r2SCAN+rVV10 with HSE06 band edges run on ordered AlSb0.5As0.5 in #115, erbium-for-aluminum substitution, an ordered alloy, in the growth that favours it most, with chemical potentials relative to the elements of -2.35 eV for Er and 0 eV for Al (remark: the defect may not keep this charge in a larger cell; the guest's 4f shell is frozen; not checked against measurements) finished: defect formation energy at the valence band maximum (q = +2) = 2.90 eV, defect formation energy at the valence band maximum (q = +1) = 2.31 eV, defect formation energy at the valence band maximum (q = -1) = 3.79 eV
r²SCAN run on charge-compensated Na-doped tetragonal Hf0.5Zr0.5O2 (P42/nmc) with Na on 6.25% of cation sites and vacancies on 4.69% of O sites, stress-free, one quasi-random Hf15Zr15Na2O61 cell (remark: the same calculation in r2SCAN+rVV10 missed its lab check; the tetragonal cell is distorted, and is tetragonal only on average) finished: energy above the polar orthorhombic phase (Pca2_1) = -50.7 meV per formula unit
HSE06 on r2SCAN geometries run on Mn atom dissolved interstitially in amorphous Al2O3, Fermi level at mid-gap (remark: not checked against measurements; a learned potential made the glass) finished: minimum-energy charge state q = 2 e
r2SCAN on HSE06 geometries run on m-zirconium oxide, pair made of a fluorine-for-oxygen substitution and a carbon-for-oxygen substitution, charge 0, spin 1/2, on the O site with 4 Zr at a mean 2.21 Å and the O site with 3 Zr at a mean 2.09 Å, about C1 symmetry, nucleus: Zr with 5 O at 2.09 to 2.17 Å, 1 F at 2.22 Å and 1 C at 2.24 Å, 2.24 Å from the atom with the most spin (remark: this charge is never the stable one; the isotropic part lacks core polarization; in a test radical the isotropic part was over 25% off the all-electron value) finished: Zr-91 spin-dipolar hyperfine constant A_dip (A∥ = A_iso + 2A_dip) = -12.1 MHz
HSE06-D3(BJ)//r2SCAN+rVV10 run on hydroxylated α-Al2O3(0001), with 15.3 bridging OH per nm², reaction O-H* + GeCl4 → O-GeCl3* + HCl (first ligand exchange), 1.37 nm² cell finished: calculated thin-slab Eg including surface states prior to reaction = 5.66 eV, top of the slab's occupied states referenced to vacuum before the step = -6.32 eV, E_LUMO − E_vac of the slab before reaction = -0.67 eV, calculated thin-slab band gap including surface states after the reaction and removal of any gaseous product = 4.50 eV, E_HOMO (slab, vs. vacuum, after reaction, any gas product removed) = -6.87 eV, slab LUMO energy relative to vacuum after the reaction step (any gaseous product removed) = -2.37 eV
r2SCAN on HSE06 geometries run on tetragonal SrTiO3 in I4/mcm, Pd on Ti's site, charge -2, spin 1, about Ci symmetry, nucleus: Ti with 6 O at 1.80 to 2.02 Å, 3.89 Å from the atom with the most spin, mean of 2 alike (remark: hardly checked against measurements for such a metal; some of the distortion may be the host's own; the orbital term is left out, and may be large; in a test radical the isotropic part was over 25% off the all-electron value) finished: A_dip(⁴⁷Ti) (A∥ = A_iso + 2A_dip) = -0.69 MHz
r2SCAN on HSE06 geometries run on wurtzite aluminium nitride, pair made of a zirconium-for-aluminum substitution and a titanium-for-aluminum substitution, charge +1, spin 1/2, about Cs symmetry, nucleus: N with 2 Al at 1.87 Å, 1 Zr at 2.03 Å and 1 Ti at 2.07 Å, 2.07 Å from the atom with the most spin finished: ¹⁴N nuclear quadrupole coupling constant = -1.04 MHz, ∫(ρ↑ − ρ↓) dV over the atom's Voronoi cell = 0.044 electrons
rev-vdW-DF2 run on α-cristobalite SiO2(101) slab bearing 4.9 single silanols (≡Si-OH) per square nanometer of surface, band of the rock of CH3 bonded to N (the 2nd highest in wavenumber of 3 such; 2 modes per cell) at the reacting site after the step O-Mo(NMe2)3* → O-MoH(NMe2)2* + MeN=CH2 (earlier: Mo(NMe2)4 binds at O-H and loses NMe2 as HNMe2), 1.6 nm² cell (remark: such values missed their lab check in r2SCAN+rVV10; the product may have lower forms) finished: harmonic vibrational frequency (intensity-weighted average) = 1096 cm-1
transition-state theory on ωB97M-V//PBE0-D3(BJ) run on gas-phase reaction Zr(OtBu)4 + H2O → Zr(OH)(OtBu)3 + tBuOH (remark: not checked against measurements; the saddle lies below the separated products; the reactants first form a complex; the barrier from the reactants' complex may be much higher) finished: log10 of the pseudo-first-order rate coefficient (s⁻¹) at 200 °C under 100 Pa of the co-reactant = 1.2, log10 of the pseudo-first-order rate coefficient (s⁻¹) at 300 °C under 100 Pa of the co-reactant = 1.0, log10 of the pseudo-first-order rate coefficient (s⁻¹) at 400 °C under 100 Pa of the co-reactant = 0.9
r2SCAN+rVV10 on rev-vdW-DF2 geometries run on clean TiC(100) surface, ordered monolayer of the carboxylic acid C13H26O2 (R-COOH → RCOO* + ½ H2, R = dodecyl), 4.29 molecules per nm², 2 per cell (remark: not checked against measurements) finished: monolayer formation energy per molecule from the uncoated substrate and the vapor (negative values favorable) = -2.01 eV, work function of the unfunctionalized surface = 4.55 eV
rev-vdW-DF2 run on reaction H2* + Cl* → HCl* + H* on Al/Cu-terminated η2-CuAl(001) (axes b < c < a) (remark: not checked against measurements) finished: reaction energy E_rxn, non-interacting separate adsorbates = 1.30 eV
r2SCAN-D4/SMD//B3LYP-D4 run on the aqueous cleavage of the Al-O bond of Al(OH)2(H2O)-OSi(OH)3 (a cluster model of a silicate of Al) by HF, 3 further explicit waters, etchant at 1 mol/L, a path on which the metal first binds the new group (remark: this method missed its lab check; includes the metal's uptake of water; the metal may hold too few waters; forms with a further bridge, which can be much lower, were left out) finished: Gibbs energy ΔG of the post-reactive complex relative to the reactants at infinite separation (25 °C) = -43.2 kJ/mol
rev-vdW-DF2 run on amorphous InGaZnO4 slab bearing 6.9 OH per square nanometer of surface, band of the O-H stretch of hydrogen-bonded OH bonded to Ga and In (the lower in wavenumber of 2 such; one mode per cell) at the reacting site before the step O-SiH2(NEt2)* + H2O → O-SiH2(OH)* + HNEt2 (earlier: SiH2(NEt2)2 binds at O-H and loses NEt2 as HNEt2), 1.2 nm² cell (remark: such values missed their lab check in r2SCAN+rVV10; one small patch, and a learned potential made the glass) finished: harmonic frequency ω = 3100 cm-1
HSE run on monoclinic gallia, pair made of a calcium-for-gallium substitution and an aluminum-for-gallium substitution, charge 0, spin 1/2, on the Ga site with 6 O at a mean 2.00 Å and the Ga site with 6 O at a mean 2.00 Å, about C1 symmetry, nucleus: Ga with 4 O at 1.83 to 1.87 Å, 4.19 Å from the atom with the most spin (remark: the isotropic part lacks core polarization) finished: ⁶⁹Ga principal hyperfine coupling constant (smallest in magnitude) = -4.14 MHz, intermediate-magnitude principal value of the ⁶⁹Ga hyperfine tensor = -9.05 MHz, ⁶⁹Ga A-tensor eigenvalue of largest magnitude = -9.61 MHz
r²SCAN run on amorphous In-Ga-Zn oxide (In:Ga:Zn = 3:2:1), Zn atom (bonded to 3 O and 1 H; to 4 O without the defect; 1.62 Å from the defect) at an O vacancy holding one H (charge +1; as H on metal; the missing O was bonded to 1 In, 1 Ga and 2 Zn; nearest metals Ga at 1.9 Å, Zn at 2.3 Å, In at 2.5 Å, Zn at 2.6 Å and Ga at 3.2 Å) (remark: such values missed their lab check; a learned potential made the glass; includes a lasting rearrangement of the glass; the sign means little, as η is near 1) finished: C_Q(⁶⁷Zn) = 18.5 MHz, asymmetry parameter of the nuclear quadrupole interaction = 0.96
transition-state theory on PBEsol with r2SCAN+rVV10's prefactor run on isolated Sn adatom at a close-packed step edge of Au(100) (remark: the same calculation in r2SCAN+rVV10 missed its lab check on barriers) finished: hop frequency per pathway on the terrace at 25 °C = 0.27 s⁻¹, hop frequency per pathway on the terrace at 100 °C = 110 s⁻¹, hop frequency per pathway on the terrace at 250 °C = 96000 s⁻¹, hop frequency per pathway on the terrace at 400 °C = 4.2e+06 s⁻¹